## film of RuSb2 (010) on CaZnF4 (101)
r2SCAN+rVV10 with HSE06 band edges results
valence band offset Ev(RuSb2) − Ev(CaZnF4): 4.46 eV
conduction band offset Ec(RuSb2) − Ec(CaZnF4): -2.84 eV